When the reaction SiN(C(CH3)(NCH3))(CH3)* → Me-amd* + Si* on Si-terminated NiSi2(111) (Me-amd: N,N'-dimethylacetamidinate) is calculated with rev-vdW-DF2 (remark: not checked against measurements), the energy change of the surface reaction, each species adsorbed on its own is -0.32 eV.